Calculated properties

ordered NaAgCl1.5Br0.5 in #123 was studied in r²SCAN-L, where its cell volume per atom equals 22 Å3/atom. Cd2RbBO3BrCl in #146 was studied in DFT-HSE06, where its cell volume per atom equals 27 Å3/atom. ZnIr2V in #123 (P = 8 GPa) was studied in DFT-HSE06, where its cell volume per atom equals 13 Å3/atom. Within DFT-PBEsol, CuPt5Zn2 in #139 is found to have a cell volume per atom of 14 Å3/atom. Within HSE06+D3(BJ), AlInGa2O6 in Cm is found to have a cell volume per atom of 11 Å3/atom. Within DFT-PBEsol, Mg2GeSe4 in #227 is found to have a cell volume per atom of 23 Å3/atom. CuGeP2 in #122 (under biaxial strain of -1% in the (001) plane) was studied in DFT-HSE06, where its cell volume per atom equals 19 Å3/atom. Within PET-MAD-S 1.6+D3(BJ) (machine-learned potential), CsAgPtF6 in P312 is found to have a cell volume per atom of 21 Å3/atom.